Calculated properties

## ordered Sn0.5Ge0.25Si0.25O2 (Cmm2), neutral O-site vacancy (site 1 of 4), supercell of 24 atoms
HSE06@PBE results
computed largest energy gap near the Fermi level: 3.228 eV
computed highest occupied to lowest unoccupied eigenvalue gap: 3.228 eV

## RuCoSi2 (ruthenium cobalt silicide), (100) slab, ~9 Å thick, outermost Ru replaced by Pd
DFT (PBE) results
D(E) averaged from about 0.2 eV below to about 0.2 eV above E_F: 0.627 states/eV per atom
spin polarization ratio near the Fermi energy: 2.93 %
maximum spin magnetic moment on a single atom: 0.487 μ_B

## ordered NiGe0.5Si0.5 (P21/m), (010) facet, d_slab = 6.8 Å
PW91 results
remark: doubtful: it includes the strain energy of another functional's geometry
surface formation energy: 1.7 J m⁻²

## W3MoN4 (Pmn21)
rVV10 results
remark: doubtful: it includes the strain energy of another functional's geometry
formation enthalpy: -0.1 eV/atom